First-principles data

HfMgSc2 (P4/mmm) by HSE06 hybrid DFT => bulk modulus B 62 GPa
GaIn3P2Sb2 (Cm) by DFT (PBEsol) => bulk modulus B 55 GPa
Ba2O6PdZr (Fm-3m) by PET-OMAD-S (machine-learned potential) => bulk modulus B 160 GPa
Hf3S5Te (P31m) by rVV10 => bulk modulus B 33 GPa
Pb2TeBr2 (R-3m) by vdW-DF3-opt2 => bulk modulus B 22 GPa
EuLaPt2Zn2 (P-3m1) by DFT (PBEsol) => bulk modulus B 80 GPa
Ag2CdGeS2Se2 (C2) by PET-MAD-S 1.6 (machine-learned potential) => bulk modulus B 50 GPa
PtPdCo2Ni2 (Imm2) by DFT (PBEsol) => bulk modulus B 228 GPa
Cd2Hg2Se3Te (R3m) by DFT (PBEsol) => bulk modulus B 48 GPa
AgCdGaSSe2 (P1) by PET-OMat-S (machine-learned potential) => bulk modulus B 49 GPa
Al2CdZn4 (C2/m) by DFT (PBEsol) => bulk modulus B 76 GPa
MgSc2Ta (Cmmm) by DFT (PBEsol) => bulk modulus B 66 GPa